Simulation summary

| Formula | Space group | System | Theory | Remark | Photon energy of vertical emission on electron capture at charge +2, if radiative [eV] | Vertical photoionisation energy for electron release from charge state +1 [eV] |
|---|---|---|---|---|---|---|
| monoclinic HfO2 | P2_1/c | Mo_i center, N↑ − N↓ equivalent to 2 μB at q = +2 and 1 μB at q = +1, higher-lying local minimum at q = +1 | HSE06 | such energies were too low in their lab check | 1.28 | 3.06 |